DFT results

tin antimonide (SnSb) (P6/mmm, No. 191), at 1.5 GPa; r2SCAN meta-GGA; relative change in volume ΔV/V_0: -2.604 %
CdSn2O3, sheet, on the lattice of MgSn2O3; r2SCAN meta-GGA; E_vac − E_VBM: 4.98 eV
rubidium bismuth oxide (RbBiO2) (R-3m, No. 166); DFT-LDA (remark: doubtful); directionally averaged hole effective mass (harmonic mean): 1.786 mₑ
ordered Sc0.5Al0.5N (P3m1, No. 156), at 3 GPa; LDA (VWN); calculated direct band gap: 3.128 eV
hafnium zirconium tin sulfide (HfZrSnS6) (P3m1, No. 156), +2.25% biaxial strain in the (0001) plane, other dimensions held; PBE+D3(BJ); calculated band gap: 0.88 eV
ordered TiSi0.75Ge0.25 (P2/m, No. 10), +2.4% biaxial strain in the (001) plane, other dimensions held; r2SCAN meta-GGA; DOS within ~0.2 eV of E_F: 0.510 states/eV per atom
intermetallic MnFe2Ni9 (Cmmm, No. 65), -0.5% biaxial strain in the (001) plane; GGA-PBEsol; total magnetic moment per atom: 1.19 μ_B/atom
Al3As2Sb (P3m1, No. 156), +1% biaxial strain in the (0001) plane; r2SCAN meta-GGA; volume per atom: 25.4 Å³ per atom
wurtzite BP (P63mc); PET-MAD-S 1.6 (machine-learned potential); Voigt–Reuss–Hill shear modulus: 158.3 GPa; polycrystalline Young's modulus (Hill): 361.6 GPa; single-crystal elastic constant C11: 401.0 GPa; single-crystal elastic constant C12: 72.94 GPa; single-crystal elastic constant C13: 30.89 GPa; single-crystal elastic constant C33: 444.1 GPa [experimental value: BP (F-43m): shear modulus 136 GPa, Young's modulus 324 GPa]
GeBiGa3Te7 (P3m1, No. 156), -0.75% biaxial strain in the (0001) plane; r2SCAN+rVV10; elastic strain energy: 0.922 meV per atom; mean in-plane stress σ_∥ (positive = tensile): -0.719 GPa
AlInN2 (P4/mmm); GGA-PBE; volume per atom: 11.0 Å³ per atom
LaIn3 (Pm-3m); GGA-PBE; DOS within ~0.2 eV of E_F: 0.508 states/eV per atom; Voigt–Reuss–Hill shear modulus: 27.11 GPa; polycrystalline Young's modulus (Hill): 68.77 GPa; single-crystal elastic constant C11: 82.68 GPa; single-crystal elastic constant C12: 32.88 GPa; single-crystal elastic constant C44: 28.70 GPa